Simulation summary

Calculations on a free-standing (10-10) slab, 1.17 nm thick, of Ru (ruthenium) [P63/mmc] (10 atomic layers thick, both surfaces Ru-terminated and cut 0.78 Å above the subsurface layer, top surface covered by an ordered Cl overlayer of 8.7 atoms nm⁻²) with r²SCAN (remark: magnetic here, unlike the bulk, perhaps spuriously) yield a perpendicular offset Δz of Cl above the highest-lying atom of the film of 1.93 Å and a shortest Cl–Ru adsorbate–substrate distance of 2.36 Å.